Simulation summary

an NbOI2-type monolayer of NbOClBr (Cl above, Br below), relaxed from a polar start; r²SCAN+rVV10; lattice constant along the M–O chain axis 3.867 angstrom; halogen-bridged-axis lattice constant 6.847 angstrom; Δd_M–M, long minus short metal–metal distance across the halogen bridges 0.916 angstrom